formula & case & theory & remark & thermochemical reaction threshold ΔE(0 K) [eV] \\
\hline
the gas-phase dissociative electron attachment e⁻ + ReOF5 → ReF5⁻ + O & - & r2SCAN-D4//ωB97X-D3(BJ) & not checked against measurements & 2.57 \\
gas-phase dissociative electron attachment e⁻ + Rh(iPr-amd) → Rh + iPr-amd⁻ & iPr-amd: N,N'-diisopropylacetamidinato & PBE0-D3(BJ)//ωB97X-D3(BJ) & not checked against measurements; a ground state's spin is unsure; an atom's spin-orbit lowering may be too small & 1.11 \\
the gas-phase dissociative electron attachment e⁻ + Co(MeCp) → Co⁻ + MeCp & - & ωB97M-V//ωB97X-D3(BJ) & not checked against measurements & 1.92 \\
the gas-phase dissociative electron attachment e⁻ + GaMe(OMe) → Ga(OMe) + CH3⁻ & - & ωB97M-V//ωB97X-D3(BJ) & not checked against measurements & 0.80 \\
gas-phase dissociative electron attachment e⁻ + SiHMe → SiH + CH3⁻ & - & PBE0-D3(BJ)//ωB97X-D3(BJ) & not checked against measurements & 3.12 \\
process SiFBr2(g) + e⁻ → SiBr2(g) + F⁺(g) + 2e⁻ & - & ωB97M-V//ωB97X-D3(BJ) & not checked against measurements & 21.93 \\
the gas-phase dissociative electron attachment e⁻ + OsF2 → OsF + F⁻ & - & PBE0-D3(BJ)//ωB97X-D3(BJ) & not checked against measurements; includes a large, rough spin-orbit shift & 2.01 \\
process e⁻ + AlH(PH3) → AlH⁻ + PH3 (DEA, gas phase) & - & CCSD(T)//ωB97X-D3(BJ) & not checked against measurements & 0.01 \\
gas-phase DEA reaction NiCl(OH) + e⁻ → Ni(OH)⁻ + Cl & - & r2SCAN-D4//ωB97X-D3(BJ) & not checked against measurements; a ground state's spin is unsure & 3.30 \\
ionizing electron–Ir(CO)(PH3) collision producing Ir(CO) + PH3⁺ + 2e in the gas phase & - & B2GP-PLYP-D3(BJ)//ωB97X-D3(BJ) & not checked against measurements & 11.58 \\
the gas-phase dissociative electron attachment e⁻ + InEtCl2 → InCl2 + C2H5⁻ & - & B2GP-PLYP-D3(BJ)//ωB97X-D3(BJ) & not checked against measurements & 2.79 \\
reaction SiBr2I2(g) + e⁻ → SiBr2I⁺(g) + I(g) + 2e⁻ & - & CCSD(T)//ωB97X-D3(BJ) & not checked against measurements & 10.29 \\
the gas-phase dissociative electron attachment e⁻ + SiHI2 → SiHI⁻ + I & - & B2GP-PLYP-D3(BJ)//ωB97X-D3(BJ) & not checked against measurements & 0.53 \\
gas-phase dissociative ionization e⁻ + RuCpMe → RuMe⁺ + Cp + 2 e⁻ & - & CCSD(T)//ωB97X-D3(BJ) & not checked against measurements; a large triples correction; a ground state's spin is unsure & 11.67 \\
the gas-phase dissociative electron attachment e⁻ + SiF(OMe)3 → SiF(OMe)2⁻ + OCH3 & - & r2SCAN-D4//ωB97X-D3(BJ) & not checked against measurements & 3.49 \\
reaction ZnHBr(g) + e⁻ → ZnH⁺(g) + Br⁻(g) + e⁻ & - & PBE0-D3(BJ)//ωB97X-D3(BJ) & not checked against measurements & 8.69 \\